Relaxed structures from a DFT study of interstitial H near the interface of HfO2 on Ge(001)

They can include metastable forms and reference structures, such as a clean host or a free molecule. Learned potentials proposed many of the starting structures, and made any amorphous part.

A periodic cell (Ge88H5Hf37O86, net moment 1 μB), relaxed in r2SCAN:
216
Lattice="11.3521 0 0 0 11.3521 0 -0.0988 -0.4446 27.7928" pbc="T T T"
Ge 0.251 8.127 0.442
Ge 8.659 0.128 0.511
Ge 0.427 2.467 0.495
Ge 8.22 5.523 0.492
H 1.397 7.07 0.541
Ge 5.891 7.989 0.487
Ge 2.686 0.02 0.603
Ge 5.143 3.213 0.676
Ge 3.359 5.01 0.685
Ge 9.876 6.957 1.728
Ge 7.099 9.865 1.674
Ge 4.221 1.351 1.944
Ge 1.306 9.821 1.893
Ge 10.073 1.398 1.981
Ge 1.508 4.095 1.971
Ge 6.981 4.101 2.008
Ge 4.255 6.905 1.952
Ge 11.294 5.543 3.215
Ge 8.515 8.443 3.182
Ge 5.679 11.204 3.218
Ge 8.538 2.748 3.337
Ge 2.819 8.432 3.263
Ge 5.693 5.596 3.449
Ge -0.001 11.227 3.4
Ge 2.818 2.668 3.457
Ge 1.395 6.961 4.647
Ge 7.108 1.255 4.679
Ge 7.139 7.059 4.741
Ge 4.27 9.82 4.71
Ge 9.897 9.793 4.728
Ge 1.411 1.269 4.848
Ge 4.256 4.131 4.797
Ge 9.94 4.173 4.761
Ge 5.707 2.689 6.134
Ge 2.805 5.572 6.126
Ge -0.008 8.367 6.105
Ge 8.497 11.222 6.141
Ge -0.016 2.729 6.199
Ge 8.53 5.618 6.162
Ge 5.686 8.429 6.163
Ge 2.868 11.209 6.194
Ge 7.099 4.148 7.543
Ge 4.224 6.99 7.546
Ge 4.295 1.304 7.593
Ge 9.898 1.296 7.582
Ge 1.427 4.169 7.588
Ge 9.95 7.003 7.604
Ge 1.402 9.777 7.551
Ge 7.103 9.835 7.597
Ge 5.643 5.553 8.947
Ge 5.699 -0.113 9.018
Ge 2.865 2.745 8.989
Ge 8.514 2.76 8.991
Ge 0.008 5.574 9.009
Ge 2.799 8.377 8.992
Ge 8.54 8.442 9.022
Ge -0.016 11.206 8.962
Ge 1.408 1.295 10.33
Ge 7.072 6.981 10.337
Ge 7.113 1.337 10.415
Ge 9.969 4.145 10.423
Ge 4.23 9.806 10.37
Ge 4.25 4.18 10.452
Ge 1.37 7.003 10.467
Ge 9.958 9.85 10.497
Ge 2.81 -0.103 11.745
Ge 0.033 2.66 11.812
Ge 5.696 2.736 11.837
Ge 8.536 5.632 11.754
Ge 5.625 8.355 11.755
Ge 8.577 0.005 11.877
Ge 2.746 5.55 11.872
Ge 0.007 8.43 11.973
Ge 7.047 9.886 13.059
Ge 4.166 1.341 13.173
Ge 7.299 4.06 13.164
Ge 4.189 6.953 13.24
Ge 1.327 4.122 13.298
Ge 1.492 9.902 13.325
Ge 10.041 1.33 13.416
Ge 9.9 6.968 13.354
Ge 5.895 5.615 14.302
Ge 5.504 -0.209 14.436
Ge 8.184 8.335 14.526
Ge 10.831 5.076 14.555
Ge 3.177 8.714 14.638
Ge 2.624 2.533 14.676
Ge 9.143 3.268 14.651
O 6.748 7.207 14.697
Ge 0.268 0.064 14.869
O 4.376 9.978 15.245
O 1.471 1.33 15.51
H 6.314 0.453 15.567
O 5.839 5.19 16.025
H 11.281 5.341 15.979
O 3.475 2.852 16.157
O 2.545 8.467 16.236
O 7.969 8.798 16.234
O 10.871 10.778 16.296
O 8.762 3.002 16.383
O 2.978 5.649 16.403
O 8.435 5.93 16.675
Hf 6.531 7.115 16.848
O -0.033 7.921 17.024
O 4.907 8.052 17.206
O 4.268 0.543 17.312
O 8.019 0.524 17.446
O 5.744 3.033 17.508
Hf 7.465 4.187 17.47
Hf 1.792 6.918 17.451
O 2.037 10.665 17.547
Hf 3.936 4.406 17.588
Hf 3.974 9.808 17.57
Hf 2.374 1.338 17.68
Hf 6.142 1.095 17.929
O 0.213 5.67 17.944
Hf 0.203 9.733 18.013
O 2.144 3.355 18.14
Hf 8.122 9.842 18.098
O 6.061 10.279 18.141
Hf 9.778 6.745 18.192
Hf 9.682 1.603 18.439
O 5.782 5.623 18.375
O 0.453 1.235 18.542
O 7.564 7.71 18.514
O 9.807 8.654 18.829
O 9.818 10.938 18.755
O 2.733 5.693 18.946
O 1.833 8.359 18.9
O 8 2.728 18.991
O 10.424 3.504 18.982
O 8.277 5.263 18.976
Hf 0.86 4.314 19.327
O 3.929 9.907 19.589
O 2.839 1.148 19.733
O 5.718 0.971 19.837
O 4.204 3.79 19.877
Hf 6.731 6.453 19.925
O 0.501 10.238 20.058
O 7.724 10.198 20.068
O 10.193 6.164 20.186
Hf 9.011 4.021 20.47
O 5.902 8.169 20.487
Hf 0.955 0.891 20.613
O 10.038 1.381 20.555
Hf 5.745 10.258 20.596
O 1.225 2.901 20.843
Hf 2.385 9.129 20.751
Hf 4.395 2.09 20.872
Hf 3.373 5.454 20.897
Hf 9.574 10.448 20.856
O 1.195 5.479 21.098
O 7.794 5.446 21.341
O 3.309 7.388 21.332
O 5.333 5.823 21.526
O 9.512 8.622 21.81
O 10.414 3.894 21.913
Hf 10.941 6.766 21.932
O 4.124 9.577 22.047
O 1.977 10.879 21.975
O 8.02 3.028 22.079
O 5.392 0.373 22.203
O 0.864 8.333 22.159
O 10.853 -0.086 22.339
O 8.321 0.164 22.263
O 5.301 3.187 22.437
Hf 5.13 7.818 22.402
O 3.195 1.793 22.479
O 2.997 4.452 22.6
O 6.7 9.331 22.588
Hf 9.654 1.838 22.712
Hf 0.987 3.878 22.663
Hf 6.732 4.521 22.773
Hf 3.629 -0.096 23.298
O 9.446 6.519 23.305
O 0.334 2.059 23.416
O 6.786 6.839 23.424
Hf 0.571 9.94 23.431
Hf 8.363 8.326 23.484
Hf 6.821 -0.062 23.696
O 0.385 5.614 23.667
Hf 3.874 3.189 23.968
O 4.548 7.473 24.314
O 2.397 9.919 24.318
O 9.592 3.362 24.442
O 10.267 9.114 24.352
O 9.021 0.98 24.523
O 4.996 10.438 24.585
O 6.533 1.785 24.665
O 1.888 3.691 24.685
O 4.981 4.741 24.692
O 7.485 4.685 24.681
O 7.881 9.891 24.813
O 3.126 1.4 24.916
Hf 9.565 5.309 24.927
O 0.205 -0.079 25.095
Hf 1.149 1.728 25.265
Hf 6.047 6.335 25.27
Hf 1.463 5.73 25.512
O 8.238 7.121 25.493
Hf 3.671 8.908 25.541
Hf 9.636 10.657 25.524
Hf 8.122 2.497 25.605
O 2.173 7.532 25.662
O 11.002 5.799 26.244
H 8.476 7.633 26.275
O 5.241 7.827 26.626
O -0.089 2.535 26.665
O 8.654 4.166 26.878
O 2.702 4.93 26.879
O 8.296 0.866 26.963
H 5.497 2.402 27.039
O 3.403 9.949 27.224
O 9.601 9.927 27.379
O 1.568 0.853 27.569
O 6.777 6.129 27.556

A periodic cell (Ge88H5Hf37O86, charge +1), relaxed in r2SCAN:
216
Lattice="11.3521 0 0 0 11.3521 0 -0.0988 -0.4446 27.7928" pbc="T T T"
Ge 5.674 7.655 0.428
Ge 11.081 8.866 0.376
Ge 0.481 2.499 0.468
Ge 8.213 5.5 0.501
Ge 2.748 0.04 0.58
Ge 3.358 4.987 0.64
Ge 8.852 0.14 0.651
Ge 5.186 3.241 0.662
H 6.586 9.1 0.844
Ge 9.851 7.075 1.617
Ge 4.238 1.402 1.938
Ge 1.33 9.927 1.925
Ge 1.517 4.132 1.972
Ge 7.295 10.084 1.96
Ge 10.194 1.492 2.075
Ge 6.997 4.109 2.052
Ge 4.161 6.818 2.097
Ge 11.316 5.659 3.144
Ge 5.673 -0.017 3.307
Ge 8.566 8.425 3.282
Ge 2.778 8.473 3.294
Ge 8.558 2.783 3.38
Ge 2.829 2.705 3.464
Ge 5.717 5.58 3.521
Ge 0.06 11.285 3.495
Ge 9.961 4.273 4.728
Ge 1.385 6.997 4.684
Ge 4.266 9.868 4.721
Ge 7.14 1.323 4.762
Ge 4.257 4.137 4.844
Ge 7.129 7.086 4.799
Ge 9.935 9.834 4.784
Ge 1.451 1.34 4.911
Ge 2.81 5.599 6.148
Ge 2.889 -0.099 6.237
Ge 8.515 -0.098 6.187
Ge 5.719 2.732 6.199
Ge -0.006 2.814 6.199
Ge 8.546 5.655 6.191
Ge 0.011 8.405 6.16
Ge 5.673 8.472 6.186
Ge 4.317 1.329 7.638
Ge 9.918 1.355 7.59
Ge 1.434 4.211 7.617
Ge 7.119 4.192 7.581
Ge 4.224 7.022 7.566
Ge 9.961 7.034 7.636
Ge 1.424 9.816 7.587
Ge 7.107 9.867 7.62
Ge -0.004 -0.1 8.972
Ge 2.872 2.774 9.006
Ge 8.528 2.791 9.015
Ge 0.016 5.606 9.038
Ge 5.653 5.593 8.968
Ge 2.81 8.404 9.02
Ge 8.544 8.472 9.039
Ge 5.713 -0.089 9.053
Ge 1.423 1.322 10.347
Ge 7.131 1.36 10.434
Ge 9.984 4.169 10.444
Ge 7.084 7.013 10.355
Ge 4.245 9.824 10.393
Ge 4.258 4.208 10.461
Ge 1.378 7.032 10.49
Ge 9.967 9.884 10.501
Ge 2.816 -0.089 11.754
Ge 0.049 2.682 11.824
Ge 5.7 2.755 11.838
Ge 8.546 5.658 11.761
Ge 5.641 8.378 11.773
Ge 8.59 0.025 11.893
Ge 2.752 5.568 11.883
Ge 0.01 8.459 11.983
Ge 7.306 4.077 13.15
Ge 7.063 9.905 13.075
Ge 4.172 1.357 13.168
Ge 4.202 6.966 13.238
Ge 1.335 4.144 13.313
Ge 1.495 9.921 13.334
Ge 10.061 1.342 13.418
Ge 9.907 6.989 13.362
Ge 5.902 5.623 14.291
Ge 5.511 -0.188 14.438
Ge 8.193 8.345 14.537
Ge 9.146 3.277 14.626
Ge 10.829 5.09 14.558
Ge 3.188 8.72 14.623
Ge 2.63 2.541 14.668
O 6.763 7.21 14.687
Ge 0.275 0.075 14.89
O 4.384 9.987 15.225
O 1.486 1.338 15.508
H 6.324 0.469 15.567
O 5.831 5.181 16.003
H 11.276 5.342 15.986
O 3.543 2.845 16.104
O 2.563 8.453 16.215
O 7.987 8.792 16.243
O 8.747 2.979 16.336
O 2.975 5.63 16.338
O 10.871 10.792 16.311
O 8.443 5.908 16.649
Hf 6.553 7.096 16.842
O -0.028 7.909 17.005
O 4.932 8.049 17.173
O 4.297 0.522 17.308
O 8.046 0.48 17.448
Hf 7.479 4.159 17.449
Hf 1.799 6.895 17.412
O 5.767 3.01 17.48
Hf 3.96 4.396 17.526
Hf 3.987 9.792 17.547
O 2.051 10.638 17.518
Hf 2.396 1.303 17.687
Hf 6.177 1.085 17.929
O 0.223 5.643 17.911
Hf 0.218 9.707 18.019
O 2.166 3.326 18.073
Hf 8.141 9.809 18.13
Hf 9.792 6.718 18.183
O 6.078 10.257 18.182
O 5.807 5.606 18.345
Hf 9.703 1.547 18.45
O 0.471 1.199 18.545
O 7.588 7.683 18.505
O 9.832 8.618 18.848
O 9.83 10.895 18.796
O 10.432 3.463 18.945
O 2.77 5.671 18.872
O 1.839 8.326 18.876
O 8.01 2.685 18.961
O 8.294 5.229 18.95
Hf 0.874 4.26 19.267
O 3.927 9.878 19.56
O 2.854 1.112 19.72
O 5.731 0.956 19.831
O 4.216 3.752 19.821
Hf 6.757 6.414 19.913
O 0.539 10.208 20.048
O 7.736 10.173 20.107
O 10.196 6.133 20.161
Hf 9.036 3.99 20.444
O 5.946 8.147 20.482
Hf 5.731 10.227 20.547
Hf 0.969 0.856 20.628
O 10.061 1.356 20.572
Hf 2.395 9.091 20.731
Hf 4.401 2.074 20.841
O 1.242 2.873 20.802
Hf 3.379 5.424 20.822
Hf 9.58 10.379 20.908
O 1.217 5.444 20.996
O 7.816 5.394 21.314
O 3.325 7.349 21.305
O 5.341 5.767 21.449
O 10.436 3.897 21.885
Hf 10.963 6.748 21.904
O 9.535 8.571 21.881
O 4.16 9.535 22.018
O 2.002 10.836 21.961
O 8.049 2.983 22.05
O 0.888 8.316 22.122
O 5.425 0.306 22.192
O 10.886 -0.138 22.343
O 8.361 0.122 22.329
O 3.209 1.737 22.442
O 5.327 3.121 22.431
Hf 5.151 7.75 22.365
O 3.022 4.382 22.506
Hf 0.995 3.889 22.602
Hf 9.67 1.814 22.697
Hf 6.75 4.463 22.744
O 6.741 9.209 22.695
Hf 3.644 -0.135 23.256
O 9.522 6.442 23.324
O 6.773 6.685 23.335
O 0.361 2.038 23.357
Hf 0.585 9.876 23.427
O 0.605 5.711 23.52
Hf 8.375 8.209 23.61
Hf 6.808 -0.183 23.695
Hf 3.856 3.179 23.917
O 4.605 7.491 24.298
O 2.418 9.884 24.288
O 9.598 3.407 24.412
O 10.315 9.063 24.419
O 9.25 0.982 24.582
O 4.99 10.41 24.595
O 6.686 1.635 24.702
O 1.88 3.694 24.652
O 7.421 4.508 24.708
O 4.938 4.704 24.664
O 3.11 1.388 24.887
O 7.954 9.882 24.873
Hf 9.407 5.384 25.023
O 0.272 -0.134 25.12
Hf 1.142 1.719 25.196
Hf 6.096 6.278 25.223
Hf 1.45 5.73 25.415
O 8.119 6.978 25.448
Hf 3.67 8.879 25.505
Hf 8.231 2.483 25.565
O 2.16 7.536 25.631
Hf 9.694 10.641 25.554
O 11.013 5.746 26.166
O 11.254 2.494 26.649
O 5.146 7.686 26.626
H 0.293 8.084 26.841
O 8.663 4.091 26.943
O 2.674 5.009 26.893
O 8.507 0.633 26.971
H 5.553 2.42 27.036
O 3.427 9.916 27.233
O 1.616 0.874 27.587
O 6.662 5.931 27.554
O 9.86 9.816 27.576

A periodic cell (Ge88H5Hf37O86, charge +1), relaxed in HSE06:
216
Lattice="11.3521 0 0 0 11.3521 0 -0.0988 -0.4446 27.7928" pbc="T T T"
Ge 0.363 2.441 0.493
Ge 8.198 5.507 0.471
Ge 5.88 7.954 0.471
Ge 11.119 8.778 0.462
Ge 2.692 0.062 0.576
Ge 5.127 3.239 0.661
Ge 3.321 5.009 0.699
Ge 8.791 11.268 0.671
Ge 9.852 7.002 1.668
Ge 7.087 9.78 1.721
Ge 4.226 1.372 1.932
Ge 1.473 4.076 1.96
Ge 6.963 4.114 2.016
Ge 4.248 6.893 1.957
Ge 1.331 9.923 1.964
Ge 10.107 1.368 2.064
Ge 11.31 5.599 3.164
Ge 8.505 8.396 3.234
Ge 5.684 11.222 3.204
Ge 8.516 2.747 3.335
Ge 2.802 8.419 3.256
Ge 2.8 2.663 3.452
Ge 5.679 5.596 3.468
Ge 0.033 11.255 3.523
Ge 7.1 1.259 4.688
Ge 9.932 4.218 4.71
Ge 1.383 6.973 4.658
Ge 4.255 9.838 4.685
Ge 4.236 4.129 4.795
Ge 7.115 7.049 4.777
Ge 9.885 9.786 4.754
Ge 1.434 1.313 4.918
Ge 5.695 2.694 6.135
Ge 2.799 5.58 6.126
Ge -0.012 8.372 6.125
Ge 11.325 2.789 6.193
Ge 8.527 5.617 6.171
Ge 5.662 8.448 6.159
Ge 2.884 11.218 6.218
Ge 8.49 11.233 6.151
Ge 7.095 4.149 7.543
Ge 4.214 7.004 7.545
Ge 4.304 1.312 7.611
Ge 9.896 1.326 7.569
Ge 1.422 4.194 7.597
Ge 9.947 7.004 7.613
Ge 1.405 9.785 7.558
Ge 7.09 9.848 7.594
Ge -0.017 -0.123 8.948
Ge 5.641 5.567 8.937
Ge 5.704 -0.103 9.033
Ge 2.86 2.758 8.986
Ge 8.512 2.77 8.994
Ge 0.012 5.591 9.023
Ge 2.799 8.386 9.002
Ge 8.533 8.456 9.011
Ge 1.409 1.304 10.327
Ge 7.069 6.997 10.324
Ge 7.12 1.345 10.42
Ge 4.246 4.197 10.443
Ge 9.973 4.154 10.422
Ge 4.233 9.816 10.376
Ge 1.375 7.016 10.48
Ge 9.956 9.868 10.481
Ge 2.812 -0.092 11.745
Ge 8.543 5.657 11.732
Ge 0.037 2.667 11.807
Ge 5.689 2.749 11.819
Ge 5.63 8.363 11.756
Ge 8.585 0.015 11.877
Ge 2.754 5.561 11.881
Ge 0.007 8.452 11.963
Ge 7.3 4.079 13.116
Ge 7.052 9.896 13.056
Ge 4.168 1.361 13.166
Ge 4.202 6.965 13.249
Ge 1.331 4.125 13.296
Ge 9.9 6.99 13.337
Ge 1.493 9.909 13.319
Ge 10.05 1.337 13.411
Ge 5.926 5.631 14.291
Ge 5.502 -0.197 14.425
Ge 10.819 5.084 14.528
Ge 8.196 8.354 14.526
Ge 9.123 3.282 14.602
Ge 3.177 8.722 14.643
Ge 2.623 2.535 14.682
O 6.777 7.216 14.685
Ge 0.282 0.069 14.866
O 4.354 10.009 15.22
O 1.481 1.326 15.502
H 6.318 0.455 15.556
O 5.893 5.191 16.004
H 11.268 5.346 15.953
O 3.46 2.849 16.167
O 2.564 8.457 16.241
O 7.995 8.806 16.233
O 8.699 3.023 16.31
O 10.908 10.755 16.283
O 3.005 5.645 16.422
O 8.457 5.947 16.675
Hf 6.562 7.12 16.835
O -0.018 7.901 17.025
O 4.964 8.106 17.149
O 4.304 0.554 17.331
Hf 7.461 4.193 17.444
O 8.04 0.518 17.467
O 5.74 3.046 17.525
Hf 1.799 6.907 17.452
Hf 3.938 4.399 17.607
Hf 4.006 9.829 17.553
O 2.065 10.666 17.554
Hf 2.397 1.334 17.686
O 0.225 5.648 17.934
Hf 6.176 1.117 17.966
Hf 0.225 9.716 18.007
Hf 8.141 9.834 18.116
O 2.171 3.344 18.17
Hf 9.794 6.733 18.177
O 6.086 10.301 18.202
O 5.779 5.644 18.356
Hf 9.698 1.578 18.468
O 7.573 7.713 18.514
O 0.476 1.234 18.555
O 9.823 8.641 18.823
O 9.847 10.916 18.75
O 1.828 8.345 18.899
O 8.004 2.717 18.964
O 10.426 3.482 18.984
O 8.271 5.257 18.961
O 2.735 5.681 18.963
Hf 0.861 4.303 19.326
O 3.948 9.885 19.57
O 2.864 1.148 19.748
O 5.727 0.984 19.867
O 4.223 3.796 19.932
Hf 6.735 6.45 19.913
O 0.517 10.232 20.054
O 7.761 10.23 20.096
O 10.203 6.132 20.174
Hf 9.007 4.017 20.453
O 5.943 8.175 20.505
Hf 0.987 0.88 20.611
O 10.032 1.344 20.562
Hf 5.761 10.263 20.574
Hf 2.411 9.12 20.726
O 1.222 2.892 20.849
Hf 4.406 2.091 20.91
Hf 3.369 5.451 20.913
Hf 9.618 10.444 20.857
O 1.193 5.459 21.098
O 7.795 5.441 21.32
O 3.332 7.389 21.328
O 5.339 5.817 21.53
O 9.547 8.626 21.817
O 10.402 3.86 21.909
Hf 10.944 6.764 21.908
O 8.013 3.025 22.048
O 4.168 9.593 22.018
O 2.005 10.858 21.959
O 0.891 8.308 22.122
O 5.407 0.385 22.235
O 10.895 -0.108 22.329
O 8.357 0.173 22.371
Hf 5.145 7.823 22.394
O 3.185 1.788 22.491
O 5.297 3.165 22.535
O 2.968 4.464 22.631
O 6.732 9.339 22.615
Hf 9.645 1.811 22.719
Hf 0.957 3.864 22.655
Hf 6.753 4.509 22.756
Hf 3.639 -0.106 23.287
O 9.436 6.521 23.266
O 0.343 2.032 23.415
O 6.779 6.885 23.407
Hf 0.609 9.895 23.393
Hf 8.384 8.324 23.48
O 0.353 5.605 23.644
Hf 6.797 -0.138 23.729
Hf 3.816 3.221 23.99
O 2.447 9.848 24.249
O 4.542 7.466 24.305
O 9.551 3.348 24.418
O 10.33 9.05 24.357
O 9.426 0.917 24.622
O 7.47 4.803 24.628
O 5.001 10.446 24.6
O 1.826 3.684 24.722
O 6.883 1.633 24.825
O 4.93 4.725 24.786
O 7.982 9.894 24.843
O 3.087 1.402 24.917
Hf 9.522 5.308 24.868
O 0.343 -0.215 25.14
Hf 6.04 6.323 25.244
Hf 1.108 1.683 25.252
Hf 1.401 5.709 25.502
O 8.247 7.132 25.482
Hf 3.638 8.858 25.539
Hf 9.763 10.56 25.573
O 2.144 7.506 25.655
Hf 8.455 2.293 25.759
O 10.942 5.726 26.215
H 8.466 7.627 26.273
O 5.236 7.824 26.628
O 11.061 2.359 26.657
O 8.607 4.072 26.908
O 8.575 0.489 27.002
H 5.479 2.406 27.034
O 2.559 4.983 26.958
H 0.381 7.991 26.954
O 3.328 9.941 27.201
O 6.779 6.121 27.541
O 1.552 0.894 27.578
O 9.844 9.643 27.565

A periodic cell (Ge88H5Hf37O86, net moment 1 μB), relaxed in HSE06:
216
Lattice="11.3521 0 0 0 11.3521 0 -0.0988 -0.4446 27.7928" pbc="T T T"
Ge 11.056 8.874 0.409
Ge 0.44 2.471 0.49
Ge 8.165 5.546 0.503
Ge 5.8 7.885 0.487
H 8.237 8.796 0.48
Ge 2.72 0.044 0.605
Ge 8.789 0.09 0.627
Ge 5.141 3.245 0.68
Ge 3.32 4.999 0.673
Ge 7.268 9.633 1.503
Ge 9.822 7.072 1.658
Ge 1.323 9.908 1.948
Ge 4.245 1.375 1.952
Ge 1.502 4.089 1.994
Ge 6.971 4.119 2.046
Ge 4.188 6.866 2
Ge 10.128 1.459 2.072
Ge 11.3 5.626 3.134
Ge 5.712 11.225 3.202
Ge 2.775 8.423 3.28
Ge 8.505 8.406 3.28
Ge 8.524 2.777 3.375
Ge 2.821 2.671 3.477
Ge 5.672 5.6 3.484
Ge 0.023 11.267 3.491
Ge 7.102 1.266 4.7
Ge 9.941 4.256 4.719
Ge 1.362 6.97 4.668
Ge 4.258 9.854 4.678
Ge 4.244 4.136 4.822
Ge 7.101 7.061 4.798
Ge 9.886 9.812 4.766
Ge 1.424 1.313 4.908
Ge 2.789 5.587 6.135
Ge -0.021 8.382 6.132
Ge 5.699 2.702 6.156
Ge 11.321 2.8 6.189
Ge 8.523 5.633 6.184
Ge 5.645 8.459 6.168
Ge 2.874 11.226 6.218
Ge 8.489 11.25 6.166
Ge 4.299 1.313 7.613
Ge 9.897 1.338 7.576
Ge 1.416 4.196 7.601
Ge 7.101 4.158 7.557
Ge 4.205 7.009 7.552
Ge 9.94 7.018 7.623
Ge 1.402 9.787 7.564
Ge 7.084 9.855 7.597
Ge 5.636 5.574 8.941
Ge -0.019 -0.117 8.95
Ge 5.696 -0.102 9.037
Ge 2.853 2.76 8.986
Ge 8.512 2.776 9.005
Ge 0.003 5.595 9.026
Ge 2.791 8.387 9.009
Ge 8.527 8.467 9.016
Ge 1.406 1.306 10.329
Ge 7.067 7.005 10.322
Ge 7.115 1.346 10.421
Ge 4.238 4.199 10.439
Ge 9.971 4.157 10.432
Ge 4.226 9.815 10.38
Ge 1.366 7.018 10.485
Ge 9.953 9.872 10.484
Ge 2.8 -0.097 11.746
Ge 8.536 5.667 11.73
Ge 0.034 2.666 11.813
Ge 5.677 2.749 11.812
Ge 5.628 8.365 11.755
Ge 8.582 0.017 11.879
Ge 2.745 5.558 11.88
Ge 0 8.454 11.97
Ge 7.281 4.088 13.096
Ge 7.052 9.896 13.056
Ge 4.157 1.357 13.158
Ge 4.198 6.964 13.235
Ge 1.323 4.125 13.301
Ge 9.892 6.992 13.343
Ge 1.477 9.918 13.333
Ge 10.045 1.334 13.415
Ge 5.912 5.631 14.288
Ge 5.503 -0.191 14.417
Ge 10.802 5.077 14.525
Ge 8.19 8.354 14.533
Ge 9.096 3.285 14.572
Ge 3.181 8.723 14.62
Ge 2.614 2.528 14.674
O 6.776 7.208 14.681
Ge 0.264 0.07 14.902
O 4.369 9.998 15.202
H 6.322 0.463 15.545
O 1.472 1.329 15.505
O 5.867 5.184 15.993
H 11.248 5.324 15.955
O 3.517 2.837 16.111
O 2.587 8.442 16.216
O 7.988 8.805 16.234
O 8.642 3.016 16.256
O 10.886 10.765 16.323
O 2.998 5.619 16.352
O 8.46 5.93 16.661
Hf 6.572 7.105 16.838
O 0.015 7.885 16.995
O 4.963 8.076 17.146
O 4.31 0.533 17.32
Hf 1.816 6.886 17.414
O 8.075 0.487 17.496
O 5.756 3.017 17.496
Hf 7.464 4.171 17.453
Hf 3.957 4.381 17.544
Hf 4.01 9.804 17.534
O 2.069 10.638 17.511
Hf 2.404 1.294 17.709
O 0.242 5.623 17.905
Hf 6.193 1.093 17.95
Hf 0.239 9.686 18.03
O 2.182 3.315 18.097
Hf 9.817 6.694 18.163
Hf 8.159 9.808 18.15
O 6.088 10.28 18.184
O 5.819 5.62 18.339
Hf 9.713 1.534 18.53
O 7.571 7.707 18.511
O 0.473 1.202 18.564
O 9.836 8.603 18.762
O 2.778 5.659 18.883
O 1.846 8.309 18.879
O 9.839 10.88 18.877
O 8.014 2.71 18.955
O 10.432 3.467 18.958
O 8.296 5.251 18.951
Hf 0.883 4.254 19.279
O 3.934 9.866 19.548
O 2.864 1.117 19.739
O 5.726 0.967 19.844
O 4.228 3.759 19.85
Hf 6.758 6.437 19.914
O 0.62 10.214 20.028
O 7.719 10.177 20.122
O 10.213 6.136 20.165
Hf 9.044 4.033 20.451
O 5.955 8.162 20.513
Hf 5.714 10.238 20.548
Hf 0.98 0.846 20.645
O 10.044 1.381 20.604
Hf 2.406 9.097 20.73
O 1.234 2.868 20.815
Hf 3.386 5.435 20.835
Hf 4.412 2.088 20.879
O 1.229 5.439 20.996
Hf 9.523 10.428 20.988
O 7.823 5.438 21.317
O 3.335 7.355 21.328
O 5.351 5.784 21.454
O 10.44 3.927 21.9
Hf 10.966 6.753 21.923
O 9.53 8.599 21.904
O 8.054 3.031 22.043
O 4.174 9.551 22.014
O 2.014 10.837 21.976
O 0.884 8.327 22.111
O 5.427 0.314 22.207
O 10.915 -0.114 22.336
O 8.361 0.159 22.362
Hf 5.158 7.761 22.391
O 3.216 1.743 22.463
O 5.336 3.144 22.473
O 3.033 4.382 22.508
Hf 1.007 3.907 22.607
Hf 9.667 1.874 22.731
O 6.751 9.213 22.741
Hf 6.755 4.506 22.753
Hf 3.647 -0.129 23.277
O 0.348 2.079 23.382
O 9.535 6.46 23.355
O 6.758 6.692 23.363
Hf 0.602 9.886 23.425
O 0.641 5.736 23.508
Hf 8.38 8.217 23.65
Hf 6.791 -0.192 23.734
Hf 3.855 3.203 23.948
O 4.603 7.503 24.32
O 2.435 9.867 24.284
O 9.552 3.427 24.419
O 10.332 9.089 24.424
O 9.296 1.012 24.601
O 1.877 3.708 24.648
O 4.995 10.435 24.61
O 6.716 1.622 24.736
O 7.381 4.541 24.715
O 4.888 4.728 24.737
O 3.106 1.41 24.901
O 7.983 9.91 24.892
O 0.305 -0.119 25.097
Hf 9.363 5.394 25.058
Hf 1.137 1.741 25.213
Hf 6.07 6.301 25.276
Hf 1.446 5.733 25.435
O 8.105 7.006 25.458
Hf 3.665 8.871 25.549
Hf 8.243 2.463 25.61
Hf 9.733 10.667 25.564
O 2.176 7.526 25.675
O 10.995 5.75 26.142
O 11.234 2.476 26.666
O 5.184 7.769 26.651
O 8.628 4.134 26.942
O 2.582 4.961 26.928
H 0.259 8.03 26.889
O 8.517 0.645 26.968
H 5.506 2.409 27.056
O 3.386 9.944 27.234
O 1.574 0.857 27.615
O 6.64 6.003 27.593
O 9.959 9.894 27.571
